Simulation summary

The nitrogen–scandium complex (N(i)–Sc(Ga)) in wurtzite GaN (μ_tot(q = 0) = 1 μB, μ_tot(q = -1) = 0 μB) was studied in r2SCAN + one-dimensional multiphonon theory with HSE06 coupling (remark: such values missed their lab check badly, and real capture can be far faster), where its electron capture cross-section σn at 300 K via direct multiphonon emission, defect charge q = 0 before capture equals 4.9e-16 cm².